Simulation summary

Task: estimate the r2SCAN meta-GGA result for an In atom (with a share of the trapped electrons; neighbours O at 2.10, 2.30 and 2.34 Å; nearest metal In at 2.82 Å; 2.56 Å from the defect) at interstitial H (charge -1; as a hydroxyl; nearest metals In at 2.5 Å, In at 2.5 Å, In at 2.6 Å, Zn at 2.9 Å and Ga at 3.1 Å) in amorphous InGaZnO4 (remark: a learned potential made the glass; metals trap two of the electrons, and in HSE06 such forms are almost never as stable as charge +1; includes a lasting rearrangement of the glass).
Answer: gain of s electrons in the atom's sphere (relative to the same atom without the defect) 0.26